Crystal; Space group; Functional; Remark; Result
Al2 Cd1 Mn1; I4/mmm, tetragonal; MACE-MPA-0 (machine-learned potential); not the ground state; formation energy 0.1 eV/atom
HfZrZnCuSn4; Pmm2; DFT-PBEsol; -; density of states within about 0.2 eV of the Fermi level 0.220 states/eV per atom